[DFT (PBE)] tetragonal perovskite lead titanate, (100)-plane biaxial strain: -1.2%: lowest q = 0 optical phonon frequency ν_opt (minus sign if imaginary) = 95.38 cm⁻¹, relative permittivity ε_r (electronic contribution, averaged over directions) = 6.250, static refractive index n(0) averaged over directions = 2.500 [measured: unstrained PbTiO3 (P4mm): electronic permittivity 6.25; unstrained PbTiO3 (tetragonal, P4mm): refractive index 2.75 (at 589 nm)]
[DFT (PBE)] ordered Hf0.5Zr0.5O2 (P-4m2, #115), pressurized to 6 GPa: lowest q = 0 optical phonon frequency ν_opt (minus sign if imaginary) = 98.29 cm⁻¹
[DFT (PBEsol)] La3YN (Pm-3m), on the lattice of La3InN: lowest q = 0 optical phonon frequency ν_opt (minus sign if imaginary) = 72.05 cm⁻¹
[GFN1-xTB (tight binding)] tungsten disulfide (WS2), 2D sheet, -1.5% in-plane biaxial strain: lowest q = 0 optical phonon frequency ν_opt (minus sign if imaginary) = 313.1 cm⁻¹
[PET-OMat-S (machine-learned potential)] Sc2Ga3BN6 (Cm): lowest q = 0 optical phonon frequency ν_opt (minus sign if imaginary) = -392.4 cm⁻¹
[PET-OMat-S (machine-learned potential)] TiNbRu4PtAl3 (Amm2): lowest q = 0 optical phonon frequency ν_opt (minus sign if imaginary) = 85.43 cm⁻¹
[DFT (PBEsol)] In3Sn intermetallic (I4/mmm, #139): lowest q = 0 optical phonon frequency ν_opt (minus sign if imaginary) = 49.69 cm⁻¹
[DFT (PBEsol)] 4H-germanium, (10-10)-plane biaxial strain: +2.25%: lowest q = 0 optical phonon frequency ν_opt (minus sign if imaginary) = 47.29 cm⁻¹
[DFT (PBEsol)] Li2SrGa2 (I4/mmm), +1% biaxial strain in the (001) plane: lowest q = 0 optical phonon frequency ν_opt (minus sign if imaginary) = 71.76 cm⁻¹
[PW91] ordered Si0.5Ge0.5 (Pmma, #51), (100)-plane biaxial strain: -1.2%: lowest q = 0 optical phonon frequency ν_opt (minus sign if imaginary) = 95.95 cm⁻¹
[PET-OMat-S (machine-learned potential)] Ir2B3C (Pmn2_1, #31): lowest q = 0 optical phonon frequency ν_opt (minus sign if imaginary) = 36.60 cm⁻¹
[MACE-MPA-0 (machine-learned potential)] InGa2AlO6 (indium gallium aluminum oxide) (Cm, #8): lowest q = 0 optical phonon frequency ν_opt (minus sign if imaginary) = 98.69 cm⁻¹
[PET-OMat-S+D3(BJ) (machine-learned potential)] niobium arsenide (NbAs) (I4_1md, #109), ε_[100] = -1.5%, uniaxial: lowest q = 0 optical phonon frequency ν_opt (minus sign if imaginary) = 149.9 cm⁻¹
[PBE+D3(BJ)] ordered InTe0.5Se0.5 (R3m, #160), (0001)-plane biaxial strain: -4.5%: lowest q = 0 optical phonon frequency ν_opt (minus sign if imaginary) = 34.79 cm⁻¹
[r2SCAN+rVV10] HfSSe (P2_1/m, #11), uniaxial [001] strain of +1.6%, laterally clamped: lowest q = 0 optical phonon frequency ν_opt (minus sign if imaginary) = 57.41 cm⁻¹
[PBE+D3(BJ)] bismuth tellurochloride (BiTeCl) (P6_3mc, #186), (0001) biaxial strain, ε_∥ = +4.5%, ε_⊥ = 0: lowest q = 0 optical phonon frequency ν_opt (minus sign if imaginary) = 16.85 cm⁻¹